First-principles data

With PBE, we obtain for a (100) film of Nb2Mo3 (about 13 Å thick ({211} on the underlying cubic axes), with W for the outermost Mo) a workfunction of 4.2 eV.

Calculations on the (110) surface of LiAg2Cd in P4/mmm (9.1 Å film) with PBE+D3(BJ) yield a workfunction of 3.7 eV.

Calculations on the (001) Co<sub>2</sub>GeSi surface in P2<sub>1</sub>, #4 (17.8 Å film) with PBE yield a workfunction of 4.3 eV.

With PBE, we obtain for the (010) surface of C54 TiGe2 in Fddd (10.7 Å film) a workfunction of 4.5 eV.